Computed values

Calculations on V_O in a-In-Ga-Zn-O (In:Ga:Zn = 10:1:1) (average over samples) with HSE06 (remark: a learned potential made the glass; not checked against measurements; the RPA puts such levels lower in energy; some of its traps are shallow in r2SCAN, and may ionise in a larger cell) yield a thermodynamic (+2/0) level measured downwards from the conduction band minimum, with the site optimized separately for each charge state of -0.57 eV.
Calculations on the gas-phase ion-pair formation e⁻ + IrMeCl2 → IrMeCl⁺ + Cl⁻ + e⁻ with PBE0-D3(BJ)//ωB97X-D3(BJ) (remark: not checked against measurements) yield a thermochemical reaction threshold ΔE(0 K) of 8.72 eV.
With DLPNO-CCSD(T)/CBS//B3LYP-D4 plus ωB97M-V/SMD solvation, we obtain for the aqueous reaction HF + GeHF(SiH3)2 → GeF2(SiH3)2 + H2 (undissociated molecules at 1 mol/L in pure water, no explicit solvent) (remark: checked against only a few measurements; the continuum hydrates HF too weakly) a free-energy change ΔG from reactants to products at 25 °C of -35.6 kJ/mol.
With rev-vdW-DF2//PBE0-D3(BJ), we obtain for the gas-phase reaction Cu(acac)2 → Cu(acac)(CH3) + CH3C(O)CHCO (acac: acetylacetonate) (remark: the same calculation in ωB97M-V missed its lab check on main-group barriers; the saddle lies below the separated products; a bond opens before this saddle, over an unknown barrier) a ΔH‡ at 298 K for one step of 185.6 kJ/mol.
Calculations on the Co-decorated (0001) Σ7 twist GB in HCP Ru (dopant on Ru site, 2.26 dopant atoms/nm²) with LDA + Landauer transport (remark: the same calculation in r2SCAN missed its lab check on pure metals' clean boundaries; what a magnetic solute adds depends strongly on the functional; the functionals differ on the solute's moment; may not be converged; its magnetic state is unsure) yield a ΔγGB (specific resistance change from the clean GB) of -0.013 fΩ m², an areal resistance of 0.609 fΩ m², an average reflection probability R of 50.6 % and a Landauer G/A of 0.8309 ×10¹⁵ S/m².
Calculations on the reaction Co(iPr-amd)* + H* → Co* + HiPr-amd* on Co/Si-terminated CoSi(100) (HiPr-amd: N,N'-diisopropylacetamidine, iPr-amd: N,N'-diisopropylacetamidinate) with r2SCAN+rVV10//rev-vdW-DF2 (remark: the same calculation in rev-vdW-DF2 missed its lab check; the energy of spin polarization is rev-vdW-DF2's; may be too high, as its change with spin is borrowed; only an estimate, as no saddle converged; the slab's lower magnetic state isn't used) yield an E_act vs. separately adsorbed reactants of 2.21 eV.
Calculations on B trapped at a vacancy in Ir (Fm-3m) (B next to 5 Ir) with r²SCAN (remark: not checked against measurements) yield an interstitial B–vacancy binding energy without zero-point correction (positive = attractive) of 1.11 eV and a binding energy Eb between the vacancy and the B interstitial (zero-point vibrations included, positive if binding is favourable) of 1.14 eV.
Calculations on N in place of one Ir atom 0.8 Å below the Si-terminated IrSi(011) surface (axes b < a < c, N relaxes off the site) with r2SCAN+rVV10 on rescaled rev-vdW-DF2 geometries (remark: the same calculation in rev-vdW-DF2 missed its lab check on pure metals; run without spin, though it may be magnetic; reference state: a whole plane shifted sideways, so it may depend on the slab's size) yield a segregation energy E_seg with respect to the same type of site at a depth of 3.5 Å (negative if this site is favoured) of -0.06 eV.
Calculations on tricarbonyl(trimethylenemethane)ruthenium adsorbed on a full inhibitor layer of acetylacetone (enol) (bound by Hacac → C5H7O2* + H*; 2.6 per nm²) on bare C54-TiSi2(001) (1.57 nm² cell, gas at 10 Pa) with transition-state theory on rev-vdW-DF2//r2SCAN+rVV10 (remark: not checked against measurements; the slab has a lower form; with estimated vibrations) yield a log10(equilibrium coverage) of the molecularly adsorbed species at 250 °C, as a fraction of sites and with reactions neglected of -9.4.
Calculations on a free-standing wire, 0.95 nm across and running along [21̄1̄0], of MoP (#187) (16-atom Mo₈P₈ repeat unit) with PBEsol on rescaled r2SCAN geometries (remark: not checked against measurements) yield an energy per atom relative to the bulk crystal at 0 K of 1.018 eV per atom and an excess energy per unit nominal surface area at 0 K of 2.73 J m-2.
Calculations on P replacing Si (P_Si) in 3C-SiC (q = +1) with r²SCAN yield a radial distance R of the 4 nearest C atoms from P of 1.82 Å and a P–C bond-stretching stiffness for each of the 4 C atoms closest to P of 9.8 eV/Å².
With PBEsol, we obtain for the band of the Si-O stretch of OH bonded to Si (mixed with the motion of the slab's own bonds; 4 modes per cell) at the reacting site before the step O-H* + SiMe2(NMe2)2 → O-SiMe(NMe2)2* + CH4 on a-SiO₂ surface at a coverage of 4.1 OH/nm² (cell area 1.5 nm²) (remark: such values missed their lab check in r2SCAN+rVV10; one small patch, and a learned potential made the glass) an intensity-weighted average harmonic wavenumber of 944 cm-1.